Computed values

ZnMg2O3 (001) surface [P4/nmm], 12.7 Å thick film by PBEsol+D3(BJ) → ionization potential (IP) 4.81 eV
CaTi2WO8 [C2/m], (100) surface, 3.5 Å film by HSE06 → ionization potential (IP) 5.78 eV
MnS2O6F2 [P-3], sheet, 3 layers by rVV10 → ionization potential (IP) 6.39 eV
NbSrNO2 (100) surface [I4cm], 11.1 Å thick film by vdW-DF2 → ionization potential (IP) 4.89 eV
Sn3SeTe2 [P-3m1], (11-20) surface, 8.7 Å film by HSE06 → ionization potential (IP) 4.82 eV
AgNa2PO4 (100) surface [I-42m], 7.2 Å thick film by PBEsol → ionization potential (IP) 3.87 eV
TlY2RbS4 (11-20) surface [P-6m2], 10.0 Å thick film by r²SCAN → ionization potential (IP) 4.40 eV
Cd2HgSeTe2 [Cm], (010) surface, 9.0 Å film by PBEsol → ionization potential (IP) 5.26 eV
In2CuAsTe2 (100) surface [I-4m2], 8.7 Å thick film by HSE06 → ionization potential (IP) 4.80 eV
Sr2Sb2Te [I4/mmm], (100) surface, 8.6 Å film by HSE06 → ionization potential (IP) 4.58 eV
WAl2O6 (11-20) surface [P-31m], 9.5 Å thick film by LDA → ionization potential (IP) 7.81 eV
PbCa2Br6, freestanding sheet by LDA → ionization potential (IP) 7.31 eV
SrCaMgAsSb [Cmc21], (100) surface, 9.0 Å film by LDA → ionization potential (IP) 3.92 eV
TlYSeTe (11-20) surface [P-6m2], 6.3 Å thick film by PBEsol → ionization potential (IP) 4.38 eV
YHOS (010) surface [P21/m], 7.7 Å thick film by r²SCAN → ionization potential (IP) 5.20 eV
scheelite SrWO4 [I41/a], (101) surface, 14.8 Å film by r2SCAN+SOC → ionization potential (IP) 6.15 eV
La2STe2 (110) surface [Cmc21], 8.7 Å thick film by vdW-DF3-opt1 → ionization potential (IP) 5.06 eV
BaCdOS [P63mc], (11-20) surface, 8.3 Å film by r²SCAN → ionization potential (IP) 4.71 eV
B4P3As (11-20) surface [P3m1], 8.1 Å thick film by optPBE-vdW → ionization potential (IP) 5.74 eV
PdTl2Br2Cl4 [I4/mmm], (100) surface, 10.4 Å film by PBEsol → ionization potential (IP) 6.82 eV
1T-HfS2 [P-3m1], freestanding sheet, 2L by MS2 → ionization potential (IP) 6.66 eV
TiSrN2, (100)-oriented slab, ~10 Å thick, outermost Ti replaced by Zr by PBEsol → ionization potential (IP) 2.92 eV
Zn2HgCd2Se5 (11-20) surface [R3m], 8.3 Å thick film by r2SCAN+D4 → ionization potential (IP) 5.89 eV
AuTe2Cl [Cm], (010) surface, 8.0 Å film by vdW-DF2 → ionization potential (IP) 5.91 eV